DFT results

Within r2SCAN meta-GGA, V_W on the Si–W-terminated C11b WSi<sub>2</sub>(110) surface (ideal cut) (remark: not checked against measurements; may not be converged with the cell's size; this ideal face wouldn't be stable in equilibrium) is found to have an attempt frequency ν<sub>0</sub> (Vineyard) across [-110] of 20 THz and a magnitude of the imaginary frequency at the saddle point, across [-110] of 2.7 THz.